DFT results

PbCuSm (space group P6_3mc) by r²SCAN → volume 23.3 Å³ per atom
Ta12LuGd3O36 (space group Cm) by r²SCAN (remark: the magnetic order is undecided) → largest atomic moment 6.89 μB, magnetisation 0.13 T, lead of parallel spins over the best other order 0.0 meV per magnetic atom
Ru2B3 (space group P6_3/mmc) by r²SCAN → net moment 0.00 μB per atom
Y3FeAl3Si2 (space group P-62m) by r²SCAN → net moment 0.00 μB per atom
Sr2MgB2O6 (space group C2/m) by r2SCAN+rVV10 → shear modulus 56 GPa, Young's modulus 144 GPa
Dy4Te3S4 (space group C2/m) by derived from a search for surface states (r2SCAN+rVV10) (remark: 4f levels left out) → share of the crystal's semilocal gap that the face keeps 98 %
IrAg2O4 (space group C2/m) by r²SCAN → density 8.80 g/cm³, energy above competing phases 2 meV/atom, cohesive energy 3.96 eV/atom, states at Fermi level 0.44 per eV per atom
GaAlN2 (space group Pna21) by HSE → calculated least direct gap 4.40 eV, density 4.76 g/cm³, energy above competing phases 2 meV/atom
Zn2Si2As3P (space group C2) by HSE → volume 21.0 Å³ per atom
InPd2Ho2 (space group P4/mbm) by r²SCAN → shear modulus 36 GPa, Young's modulus 96 GPa
Cd2MgSe3 (space group Imm2) by r²SCAN → density 4.81 g/cm³, energy above competing phases 3 meV/atom, cohesive energy 2.90 eV/atom
Ga2Zn3Cu4 (space group R-3m), (0001) face by r²SCAN → work function 4.76 eV